Computed values

Crystal, Space group, measured, Theory, Isotropic aggregate VS [km/s], Debye temperature (elastic) [K]
Li3PS2Se2, "P2_1, no. 4", -, PET-OMAD-S (machine-learned potential), 1.923, 233.4
B1 AlN, -, "AlN (P63mc): Debye temperature 1150 K (298 K); AlN (wurtzite, P63mc): transverse speed of sound 6.333 km/s", PW91, 7.304, 1176